Computed values

Within RPBE//rev-vdW-DF2, the reaction MoOCl4* → MoCl4* + O* on Mo(321) precovered with 5.4 Si per nm² (1.11 nm² cell) (remark: the barrier may be too high, as the path starts above the reactants' lowest state; further bonds break past the saddle) is found to have an apparent activation energy relative to the gas-phase reactant of -1.62 eV.

N2H4(ads) → 2 NH2(ads) on Ru(0001) with 5.9 preadsorbed O atoms per nm² (slab area 1.02 × 10⁻¹⁴ cm² per cell) was studied in optB88-vdW//rev-vdW-DF2 (remark: the same calculation in rev-vdW-DF2 missed its lab check on clean surfaces' barriers; any barrier to entering the layer is left out), where its apparent activation energy relative to the gas-phase reactant equals -1.46 eV.

Within optB88-vdW//rev-vdW-DF2, the reaction Rh(CH2CHCHCH2)(Cp)* → Rh(CH2CHCCH2)(Cp)* + H* on Rh(111) precovered with 7.6 CO per nm² (slab area 1.57 × 10⁻¹⁴ cm² per cell) (remark: the same calculation in rev-vdW-DF2 missed its lab check on clean surfaces' barriers) is found to have an apparent activation energy relative to the gas-phase reactant of -1.11 eV and an ETS(covered) − ETS(clean), both relative to the gas phase of 0.93 eV.